transition-state theory on optB88-vdW//r2SCAN+rVV10 gives MoCl5 adsorbed on TiN(111), with a full layer of F in the places of the next N (0.93 nm² cell, gas at 10 Pa) (remark: not checked against measurements) a base-10 logarithm of the equilibrium fractional coverage of the intact adsorbate at 250 °C, without reactions of -6.6.

transition-state theory on rev-vdW-DF2//r2SCAN+rVV10 predicts that tetrakis(dimethylamido)hafnium adsorbed on a full inhibitor layer of 1,2-ethanedithiol (bound by ethanedithiol → C2H5S2* + ½ H2; 3.2 per nm²), less one molecule per cell, on clean (0001) facet of Ru (1.57 nm² cell, gas at 10 Pa) (remark: not checked against measurements; with estimated vibrations) has a base-10 logarithm of the equilibrium fractional coverage of the intact adsorbate at 250 °C, without reactions of -6.9.

transition-state theory on optB88-vdW//r2SCAN+rVV10 predicts that MoOCl4 adsorbed on α-cristobalite SiO<sub>2</sub>(101) surface with 4.9 NH<sub>2</sub> groups per nm² (1.63 nm² cell, gas at 10 Pa) (remark: not checked against measurements; the slab has a lower form; the surface is metastable, as it has a lower form) has a base-10 logarithm of the equilibrium fractional coverage of the intact adsorbate at 250 °C, without reactions of -1.9.

transition-state theory on rev-vdW-DF2//r2SCAN+rVV10 predicts that bis(ethylbenzene)molybdenum adsorbed on chlorinated (-111) surface of monoclinic HfO<sub>2</sub> with terminal and bridging Cl coverages of 2.3 and 6.9 nm⁻², respectively (1.31 nm² cell, gas at 10 Pa) (remark: not checked against measurements; an electron probably moves on adsorption; includes the strain of a crowded layer) has a base-10 logarithm of the equilibrium fractional coverage of the intact adsorbate at 250 °C, without reactions of -6.4.